DFT results

r2SCAN meta-GGA predicts that the (1 0 0) surface plane of tetragonal BaMnCoP₂ (barium manganese cobalt phosphide) (I-4m2) (3.8-Å-thick slab) has an electron work function of 3.8 eV.

r2SCAN meta-GGA predicts that Zr6MnPb2 (P-62m) has an average DOS within approximately ±0.4 eV of the Fermi level of 0.978 states/eV per atom, a modulus of rigidity (Hill average) of 22.18 GPa, a Young's modulus (Voigt–Reuss–Hill average) of 62.14 GPa, an elastic stiffness coefficient c11 of 118.5 GPa, an elastic stiffness coefficient c12 of 105.1 GPa and an elastic stiffness coefficient c13 of 90.04 GPa.

mBEEF predicts that BaMg2Bi2 (I4/mmm) (remark: doubtful: it includes the strain energy of another functional's geometry) has an enthalpy of formation of -0.7 eV per atom.

AM05 gives CsCl-type GaCo an average DOS within approximately ±0.4 eV of the Fermi level of 0.622 states/eV per atom.

AM05 predicts that a thin (110)-oriented layer of intermetallic ZrNi₂Ga (thickness ≈ 8 Å, Ge substituted for the outermost Ga) has an average DOS within approximately ±0.2 eV of the Fermi level of 0.679 states/eV per atom.

AM05 gives LaAuCuGa2 (Cmme) an average DOS within approximately ±0.4 eV of the Fermi level of 0.546 states/eV per atom.

HSE12 predicts that substitutional Hg on the Zn site in rhombohedral intermetallic Y₄CuZn₂Ga (R-3m) (sublattice concentration 1/8) has an average DOS within approximately ±0.4 eV of the Fermi level of 0.552 states/eV per atom.

PET-OMat-S (machine-learned potential) predicts that the neutral Ge vacancy (next to 2 Ni, 4 Pt and 2 Ru) in orthorhombic RuPt₄NiGe₄ (ruthenium platinum nickel germanide) (Amm2) (30-atom supercell, elemental reference states) has a defect formation energy of 2.1 eV.